Simulation summary

NbSeS4 [C2/c] by r2SCAN+D3(BJ) (remark: doubtful: the cell and its end members may not have kept one structure) -> energy of mixing from SeS2 and NbS2 in the C2 structure 125.2 meV/atom